r2SCAN run on orthorhombic Ca3Ag2Zn intermetallic in Cmmm, No. 65, (100) facet, 7.7 Å slab (remark: doubtful: it includes the strain energy of another functional's geometry) finished: surface energy = 0.69 J/m²
HSE12s run on tetragonal RbKCaH4 (rubidium potassium calcium hydride) in I4mm, No. 107, (100) facet, 4.4 Å slab finished: theoretical band gap = 4.11 eV
LDA run on rhombohedral PtPd2Te3Se3 in R3, No. 146, nanosheet, 1-layer slab finished: theoretical smallest direct gap = 0.567 eV
GFN1-xTB (tight binding) run on monoclinic W3MoSe7Te in Pm, No. 6, neutral Te_Se center (site 6 of 7), 24-atom supercell (remark: doubtful: it relaxed to a cell whose proportions differ from the given one's by over 8%) finished: theoretical widest gap near the Fermi level = 0.750 eV, theoretical gap between filled and empty levels = 0.750 eV
HSE06 run on trigonal Ti3Cr3CN5 in P3m1, No. 156 (remark: not the ground state) finished: density of states within about 0.4 eV of the Fermi level = 0.158 states/eV per atom, spin polarisation near the Fermi level = -11.65 %, largest spin moment on one atom = 2.657 μB
r2SCAN+rVV10 run on rhombohedral V4Cr intermetallic in R-3m, No. 166, (10-11) facet, 10.3 Å slab finished: work function = 3.79 eV
PBEsol run on Hf2Zr6AsP7 in Fmm2, close pair (remark: doubtful: the reference from which the result counts may be unsound) finished: interaction energy of the pair (negative for attraction) = -0.022 eV
r2SCAN+D3(BJ) run on orthorhombic Al6As5Sb in Pmm2, No. 25, neutral Al_Sb center, 72-atom supercell, elemental reference states (remark: doubtful) finished: formation energy = 2.80 eV